DFT results

hybrid DFT (HSE06) run on V_O with added N near the a-Al2O3/a-InGaZnO4 interface, z = 1.2 Å into amorphous Al2O3, with z = 0 at interface 1 (remark: one site in one model; a metastable level; the glass itself may hold the carrier; includes a wider rearrangement of the stack; this method missed its lab check) finished: transition level above valence band of amorphous InGaZnO4 (+1/0) = 0.60 eV
TASK run on Al_Ga with an additional F near the a-SiO2/a-InGaZnO4 interface, model 2, z = 2.3 Å into amorphous InGaZnO4, with z = 0 at interface 1 (remark: one site in one model; the glass itself may hold the carrier; the passivant doesn't stay bonded at the defect; includes a wider rearrangement of the stack; its depth differs with its charge; the same calculation in HSE06 missed its lab check) finished: transition level above valence band of amorphous InGaZnO4 (+1/-1) = 0.08 eV